Calculated properties

| compound | case | theory | remark | ionization energy (IE) on the side nearer the dopant atoms [eV] | IE (face away from the dopants) [eV] | electron affinity of the surface near the dopants [eV] | far-side electron affinity [eV] | computed VBM–CBM gap (counting any surface states) [eV] |
|---|---|---|---|---|---|---|---|---|
| t-ZrO₂ (101) slab in vacuum (P42/nmc, 6 cation layers) | orientation indexed to a 3.6 × 3.6 × 5.2 Å cell, clean slab, 1 substitutional Hf at Zr sites in each 45 Å² lateral cell, dopants in cation layer 1 from the surface | one-shot HSE06 on r2SCAN+rVV10 orbitals and geometries | not checked against measurements; the k-mesh can miss a band edge | 7.86 | 7.82 | 2.48 | 2.44 | 5.38 |